First-principles data

hexagonal HoFe₃Cu₂ [P6/mmm] by PBEsol+U → net magnetic moment 1.62 μB/atom
sodium molybdenum fluoride (Na$_{2}$MoF$_{6}$) [P-31m], +1.5% biaxial strain in the (10-10) plane, other dimensions held by DFT (r2SCAN) → net magnetic moment 0.22 μB/atom
hafnium vanadium nickel silicide (HfVNi$_{4}$Si$_{4}$) [Cmmm], on the lattice of HfZrNi4Si4 by PBEsol+SOC → net magnetic moment 0.11 μB/atom
intermetallic WCo$_{5}$Pd$_{2}$ [Fmmm] by r2SCAN-L → net magnetic moment 0.71 μB/atom
Sr$_{3}$NiAs$_{2}$O$_{9}$ [P-3m1], on the lattice of Sr3NiSb2O9 by DFT (PBEsol) → net magnetic moment 0.14 μB/atom
intermetallic TiCoIrAl [P4$_{2}$22], on the lattice of TiCoNiAl by DFT (PBEsol) → net magnetic moment 0.19 μB/atom
MnMoFe2As4 [Pm] by hybrid DFT (HSE06) → net magnetic moment 1.13 μB/atom
TaVSi6C8 [Pm] by LAK → net magnetic moment 0.09 μB/atom